## ordered NbW0.5Mo0.5S4 [Cm], (100)-plane biaxial strain: -2.4%
PBE+D3(BJ) results
average volume per atom: 17.0 Å3/atom

## marcasite-type osmium diantimonide, +1% uniaxial deformation along [100]
PET-OMat-S (machine-learned potential) results
lowest optical-branch frequency at the BZ center (negative for an imaginary mode): 86.70 cm-1

## YPt3B [R-3m]
DFT (PBEsol) results
D(E) averaged from about 0.2 eV below to about 0.2 eV above EF: 0.465 states/eV per atom
G_Hill: 43.94 GPa
polycrystalline Young's modulus (Hill): 122.5 GPa
Hill-averaged Poisson ratio: 0.394
polycrystalline longitudinal sound velocity: 4.174 km/s
transverse wave speed cT in a polycrystalline solid: 1.744 km/s

## KIn2Ga [F-43m]
SCAN results
average volume per atom: 25.9 Å3/atom

## TiSO5 [Pnma]
DFT (PBEsol) results
remark: doubtful
electron effective mass: 1.03 m0

## Y2Cl3 [C2/m]
DFT (PBE) results
average volume per atom: 27.1 Å3/atom

## ordered HgSe0.125S0.5Te0.375 [Cmm2]
PET-OMat-S (machine-learned potential) results
lowest optical-branch frequency at the BZ center (negative for an imaginary mode): -90.18 cm-1

## OsSbSe [P2_1/c], (001)-plane biaxial strain: +2.4%
HSE06 hybrid DFT results
theoretical minimum direct band gap: 1.921 eV